First-principles data

## Ba$_2$Cu$_2$HfSSe$_4$ (space group Cm, No. 8)
SOGGA results
energy of mixing from Ba2Cu2HfS5 and Ba2Cu2HfSe5 in the C2/m structure: 7.802 meV/atom